We ran DFT-PBEsol on PbSnZr₂H₆ in Amm2, No. 38 (remark: doubtful: it includes the strain energy of another functional's geometry) and found that its ΔE_mix vs. Cmcm ZrSnH₃ and Cmcm ZrPbH₃ is 3.580 meV atom⁻¹.